DFT results

| compound | symmetry | case | theory | remark | surface formation energy [J m-2] |
|---|---|---|---|---|---|
| Pd2AuSn4 | R-3m | (10-11) surface, 3.7 Å film | PET-OMat-S (machine-learned potential) | - | 0.54 |
| (1 0 1)-oriented AgIn4Rh5 surface | P4/mmm | 9.4 Å thin film | r2SCAN+rVV10 | - | 2.24 |
| (0 1 0)-oriented IMgSbSe2 surface | C2/m | 6.1 Å thin film | DFT (LDA) | doubtful: it includes the strain energy of another functional's geometry | 0.67 |
| (0 1 0)-oriented Al2As2GaSb surface | Imm2 | 12.4 Å thin film | DFT (LDA) | doubtful: it includes the strain energy of another functional's geometry | 0.90 |
| (1 0 0)-oriented LaRuSn3 surface | I4mm | 4.7 Å thin film | DFT-r2SCAN | - | 0.92 |
| (1 1 0)-oriented CoCr2 surface | I4/mmm | 8.5 Å thin film | optB88-vdW | doubtful: it includes the strain energy of another functional's geometry | 3.53 |
| (1 1 0)-oriented Li2N5Ta3 surface | C2/m | 7.7 Å thin film | r2SCAN+D3(BJ) | - | 1.86 |
| (1 1 0)-oriented fergusonite LaNbO4 surface | - | 14.6 Å thin film | SevenNet-l3i5 (machine-learned potential) | doubtful | 0.79 |
| NaAuO2 | Cmcm | (100) surface, 9.0 Å film | DFT-r2SCAN | - | 0.29 |
| (1 1 0)-oriented FeHf4Si surface | P4/mcc | 9.0 Å thin film | HSE12s | doubtful: it includes the strain energy of another functional's geometry | 1.82 |
| (1 1 0)-oriented O5RuW surface | Pmma | 4.0 Å thin film | r2SCAN+rVV10 | - | 1.60 |
| (1 0 1)-oriented RuSc2Zn2 surface | I4/mmm | 9.4 Å thin film | DFT-r2SCAN | - | 1.82 |
| (0001)-oriented Ir2Rh surface | P-3m1 | 6.6 Å thin film | DFT-r2SCAN | - | 2.46 |
| InSb | P42/mnm | (110) surface, 8.4 Å film | DFT (LDA) | doubtful: it includes the strain energy of another functional's geometry | 0.90 |
| CoOsF6 | R-3 | (11-20) surface, 13.0 Å film | vdW-DF2 | doubtful: it includes the strain energy of another functional's geometry | 0.62 |
| (1 0 1)-oriented Ag4MgPd5 surface | P4/mmm | 9.3 Å thin film | r2SCAN+rVV10 | - | 1.76 |
| Mg3Y3Pt2Al | P-62m | (10-10) surface, 19.3 Å film | r2SCAN+SOC | - | 1.27 |
| (0 1 0)-oriented Al2In4Sr3 surface | C2/m | 7.3 Å thin film | vdW-DF | doubtful: it includes the strain energy of another functional's geometry | 0.67 |
| (10-11)-oriented Cr6Ge6Y surface | P6/mmm | 3.9 Å thin film | DFT-PBEsol | - | 1.70 |
| (0 1 0)-oriented Cd3Se2Te surface | Fdd2 | 13.2 Å thin film | PET-OMat-S+D3(BJ) (machine-learned potential) | - | 0.39 |
| MnGaSn | I4/mmm | (001) surface, 12.2 Å film | PBEsol+SOC | - | 0.95 |
| (0 1 0)-oriented CdSbTl surface | Pnma | 7.4 Å thin film | rMS-RPBEl | doubtful: it includes the strain energy of another functional's geometry | 0.21 |
| (1 1 0)-oriented GaRhTiV surface | F-43m | 8.6 Å thin film | r2SCAN+D3(BJ)-ATM | - | 2.45 |
| SrN | C2/m | (001) surface, 6.6 Å film | DFT-r2SCAN | - | 0.57 |
| Ba2Pd6AlSb | R-3m | (11-20) surface, 6.8 Å film | optB88-vdW | doubtful: it includes the strain energy of another functional's geometry | 0.80 |
| (0 1 0)-oriented Cd2Hg2MgTe5 surface | Imm2 | 9.2 Å thin film | PET-OMAD-S (machine-learned potential) | - | 0.23 |
| marcasite-type NiSe2 | Pnnm | (100) surface, 4.8 Å film | DFT-PBEsol | - | 0.90 |
| Ta2Mo3 | R-3m | (0001) surface, 9.3 Å film | AM05 | doubtful: it includes the strain energy of another functional's geometry | 3.82 |
| Mg2Zn3S4Te | R3m | (11-20) surface, 5.9 Å film | DFT-r2SCAN | - | 0.41 |
| (1 0 0)-oriented Cu3Sn surface | I4/mmm | 7.7 Å thin film | DFT-PBEsol | - | 1.23 |
| Ti2InGa | P4/mmm | (110) surface, 6.1 Å film | DFT-HSE06 | doubtful: it includes the strain energy of another functional's geometry | 1.59 |
| (1 0 0)-oriented GaI2 surface | C2 | 16.5 Å thin film | r2SCAN+rVV10 | - | 0.14 |